When neutral Ti_{Ga} in Ti4GaSiC2 (P-6m2, no. 187) (32-atom cell, from the pure elements) is calculated with revTPSS (remark: doubtful: it includes the strain energy of another functional's geometry), the defect formation energy is 1.63 eV. We ran HSE on neutral N_{i} in TaPt9Ga2 (P4/mmm, no. 123) (24-atom cell, from the pure elements) (remark: doubtful: it includes the strain energy of another functional's geometry) and found that its defect formation energy is 3.93 eV. We ran r²SCAN+SOC on neutral In_{La} in LaAuIn5 (P4/mmm, no. 123) (28-atom cell, from the pure elements) (remark: doubtful: it includes the strain energy of another functional's geometry) and found that its defect formation energy is 2.86 eV. When neutral V_{S} (site 2 of 6) in Ti2Sn3S6Se4 (P3m1, no. 156) (45-atom cell, from the pure elements) is calculated with r²SCAN+D3(BJ), the defect formation energy is 2.24 eV.